{"compound": "Pt4Rh4W", "space_group": "#139", "method": "MACE-MPA-0 (machine-learned potential)", "lowest zone-centre optic mode frequency (negative when imaginary) [cm⁻¹]": 91.78}
{"compound": "Nb2CSi", "space_group": "#194", "method": "PBEsol", "lowest zone-centre optic mode frequency (negative when imaginary) [cm⁻¹]": 111.7}
{"compound": "Cr5V4", "space_group": "#139", "method": "PET-OMat-S (machine-learned potential)", "lowest zone-centre optic mode frequency (negative when imaginary) [cm⁻¹]": 164.3}
{"compound": "GaBaLiP2", "space_group": "#12", "method": "PBEsol", "lowest zone-centre optic mode frequency (negative when imaginary) [cm⁻¹]": 57.50}
{"compound": "HgLi2SiSe4", "space_group": "#121", "method": "PBEsol", "lowest zone-centre optic mode frequency (negative when imaginary) [cm⁻¹]": 39.07}
{"compound": "Ga6P5As", "space_group": "#157", "method": "PET-MAD-S 1.6+D3(BJ) (machine-learned potential)", "lowest zone-centre optic mode frequency (negative when imaginary) [cm⁻¹]": 77.07}
{"compound": "Ga2AuRhSr", "space_group": "#129", "method": "PBEsol", "lowest zone-centre optic mode frequency (negative when imaginary) [cm⁻¹]": 52.34}
{"compound": "IrNiO4", "space_group": "P2/c", "method": "PBEsol", "remark": "doubtful", "lowest zone-centre optic mode frequency (negative when imaginary) [cm⁻¹]": 169.2}
{"compound": "In6Ag7", "space_group": "#166", "method": "MACE-MPA-0 (machine-learned potential)", "lowest zone-centre optic mode frequency (negative when imaginary) [cm⁻¹]": 20.57}
{"compound": "InAu2La3Mg3", "space_group": "#189", "method": "MACE-MPA-0 (machine-learned potential)", "lowest zone-centre optic mode frequency (negative when imaginary) [cm⁻¹]": 55.71}
{"compound": "Sn4CuAu2Co", "space_group": "#156", "method": "PET-OMat-S (machine-learned potential)", "lowest zone-centre optic mode frequency (negative when imaginary) [cm⁻¹]": 46.04}
{"compound": "ZnPdRhFe", "space_group": "#216", "method": "PBEsol", "lowest zone-centre optic mode frequency (negative when imaginary) [cm⁻¹]": 166.1}